Simulation summary

InAl3N3P (Amm2)
functional: GGA-PBEsol
formation energy from the elements: -0.59 eV per atom

Zr3C2N (P-3m1)
functional: r2SCAN meta-GGA
density of electronic states g(E) within roughly 0.2 eV on either side of the Fermi level: 0.167 states/eV per atom
ħω_p (directional average): 5.173 eV
basal-plane Drude plasma energy ħω_p: 5.636 eV
c-axis unscreened plasma energy: 4.094 eV
direction-averaged ρλ: 16.27 10⁻¹⁶ Ω m²
basal-plane ρλ: 13.73 10⁻¹⁶ Ω m²

TaW3 (Immm), -2% biaxial strain in the (001) plane
functional: PET-OMAD-S (machine-learned potential)
cell volume per atom: 15.8 Å³ per atom

PtNO2F6 (Cmmm), at 1.5 GPa
functional: r²SCAN+D3(BJ)
remark: without LO-TO splitting
highest optical phonon frequency at Γ: 2450 cm-1

YAu5 (No. 189)
functional: GGA-PBEsol
frequency of the lowest Γ-point optical mode (negative values denote imaginary frequencies): 45.89 cm-1
basal-plane resistivity due to electron-phonon scattering at 300 K: 31.07 uOhm cm
ρc (phonon-limited, 300 K): 18.64 uOhm cm
λe-ph: 0.630
electron mean free path λ (300 K): 5.684 nm

SrPd2Sn2 (No. 139)
functional: WC
density of electronic states g(E) within roughly 0.2 eV on either side of the Fermi level: 0.549 states/eV per atom

stannite Cu2CdSiTe4 (No. 121)
functional: HSE06 hybrid DFT
formation energy from the elements: -0.31 eV per atom

CaPdZn6 (P4/mmm)
functional: r²SCAN+rVV10+SOC
formation energy from the elements: -0.21 eV per atom

ZnNi2In (P4/mmm)
functional: r2SCAN meta-GGA
formation energy from the elements: -0.14 eV per atom

TaWMo2N4 (P-3m1)
functional: r2SCAN meta-GGA
calculated electronic band gap: 0.00 eV

MgCdSe2 (No. 123)
functional: vdW-DF3-opt2
density of electronic states g(E) within roughly 0.2 eV on either side of the Fermi level: 0.162 states/eV per atom
mean Fermi velocity ⟨vF⟩: 3.256 10⁵ m/s

SrYO4 (Cm)
functional: LDA+U
remark: doubtful: a missing or small moment may come from starting with too little spin, or none
density of electronic states g(E) within roughly 0.2 eV on either side of the Fermi level: 0.977 states/eV per atom